First-principles data

With PBEsol, we obtain for the band of the bend of OH bonded to Si (mixed with the Si-O stretch of OH bonded to Si; motion of the slab's own bonds; the lower in wavenumber of 2 such; one mode per cell) at the reacting site before the step Zn-O-H* + Hf(NMe2)4 → Zn-O-Hf(NMe2)3* + HNMe2 (earlier: ZnMe2 binds at O-H and loses Me as CH4, then H2O replaces the grafted group's Me with OH, releasing CH4) on hydroxylated α-cristobalite SiO₂(101) (single silanols, 4.9 OH/nm²) (lateral cell size 1.6 nm²) (remark: not checked against measurements; rough, from few k-points) an IIR per cell (in-plane, x + y) of 100 km/mol.